Relaxed structures from a DFT study of an SnS-type monolayer of GeS; at +4% biaxial strain

They can include metastable forms, forms that only their symmetry keeps from distorting, and reference structures, such as a clean host or a free molecule. Many lattices were held, and may come from another functional.

A free-standing sheet (2 Ge and 2 S atoms), relaxed in r2SCAN+rVV10:
4
Lattice="4.7798 0 0 0 3.6763 0 0 0 17" pbc="T T F"
S 1.406 0 7.049
Ge 2.741 1.838 7.981
Ge 0.084 0 9.019
S 1.419 1.838 9.951

A free-standing sheet (2 Ge and 2 S atoms), relaxed in r2SCAN:
4
Lattice="4.8777 0 0 0 3.6767 0 0 0 17" pbc="T T F"
S 1.437 0 7.051
Ge 2.774 1.838 7.977
Ge 0.108 0 9.023
S 1.445 1.838 9.949

A free-standing sheet (2 Ge and 2 S atoms), relaxed in PBEsol:
4
Lattice="4.1926 0 0 0 3.8856 0 0 0 17" pbc="T T F"
S 1.227 0 7.021
Ge 2.47 1.943 7.966
Ge 0.007 0 9.034
S 1.251 1.943 9.979

A free-standing sheet (2 Ge and 2 S atoms), relaxed in LDA:
4
Lattice="4.1232 0 0 0 3.8635 0 0 0 17" pbc="T T F"
S 1.195 0 7.032
Ge 2.442 1.932 7.954
Ge 4.118 0 9.046
S 1.242 1.932 9.968
